DFT results

Crystal, Case, Theory, Remark, ⁶⁷Zn NMR quadrupolar coupling parameter C_Q [MHz]
a-Ga-Zn-O (cation ratio Ga:Zn = 1:2), "Zn atom (bonded to 4 O at 1.93 to 1.99 Å), pristine structure from quench run 3", r2SCAN with semicore states, such values missed their lab check; a learned potential made the glass, -16.2